Formula & Symmetry & Method & Remark & Result \\
\hline
AlTiTa & P4/nmm, no. 129 & PBEsol & - & basal-plane ρλ 6.553 10⁻¹⁶ Ω m²; ρ$_{0}$ × λ (∥ c) 45.97 10⁻¹⁶ Ω m²; ν$_{VRH}$ 0.316; longitudinal wave velocity of the polycrystalline aggregate 4.991 km s⁻¹; transverse acoustic velocity v$_{T}$ in polycrystalline form 2.589 km s⁻¹; Debye temperature Θ$_{D}$ from the average sound velocity 337.4 K \\
Sc2SeS & R-3m & r2SCAN & - & basal-plane ρλ 14.15 10⁻¹⁶ Ω m²; ρ$_{0}$ × λ (∥ c) 34.87 10⁻¹⁶ Ω m² \\
AlScZr$_{2}$ & P4mm, no. 99 & r2SCAN & - & basal-plane ρλ 10.71 10⁻¹⁶ Ω m²; ρ$_{0}$ × λ (∥ c) 28.25 10⁻¹⁶ Ω m² \\
Cu$_{2}$ScLa & P4/mmm, no. 123 & WC & - & basal-plane ρλ 8.870 10⁻¹⁶ Ω m²; ρ$_{0}$ × λ (∥ c) 12.69 10⁻¹⁶ Ω m² \\
MoSi2-type Ti2Pd & I4/mmm & PBEsol & - & basal-plane ρλ 10.24 10⁻¹⁶ Ω m²; ρ$_{0}$ × λ (∥ c) 13.71 10⁻¹⁶ Ω m² \\
MgTaAu2 & P4/mmm & r2SCAN & - & basal-plane ρλ 6.878 10⁻¹⁶ Ω m²; ρ$_{0}$ × λ (∥ c) 12.42 10⁻¹⁶ Ω m² \\
CaPdAuGa & R3m, no. 160 & r2SCAN & doubtful: two programs disagree under PBEsol & basal-plane ρλ 8.654 10⁻¹⁶ Ω m²; ρ$_{0}$ × λ (∥ c) 22.87 10⁻¹⁶ Ω m² \\
CaRh$_{2}$Zn$_{2}$B & P4/mmm, no. 123 & PBEsol & - & basal-plane ρλ 15.88 10⁻¹⁶ Ω m²; ρ$_{0}$ × λ (∥ c) 15.04 10⁻¹⁶ Ω m²; ν$_{VRH}$ 0.267; longitudinal wave velocity of the polycrystalline aggregate 5.634 km s⁻¹; transverse acoustic velocity v$_{T}$ in polycrystalline form 3.175 km s⁻¹; Debye temperature Θ$_{D}$ from the average sound velocity 421.8 K \\
WRu$_{2}$Ga & P4/mmm, no. 123 & LDA & - & basal-plane ρλ 6.447 10⁻¹⁶ Ω m²; ρ$_{0}$ × λ (∥ c) 42.63 10⁻¹⁶ Ω m² \\
Al$_{3}$C & R$\bar{3}$m, no. 166 & r2SCAN & - & basal-plane ρλ 10.07 10⁻¹⁶ Ω m²; ρ$_{0}$ × λ (∥ c) 14.31 10⁻¹⁶ Ω m² \\
palladium monogermanide (PdGe) & R$\bar{3}$m, no. 166 & PBEsol & - & basal-plane ρλ 8.552 10⁻¹⁶ Ω m²; ρ$_{0}$ × λ (∥ c) 9.015 10⁻¹⁶ Ω m² \\
Ca$_{2}$LaNi & P4mm, no. 99 & r2SCAN & - & basal-plane ρλ 19.50 10⁻¹⁶ Ω m²; ρ$_{0}$ × λ (∥ c) 24.58 10⁻¹⁶ Ω m² \\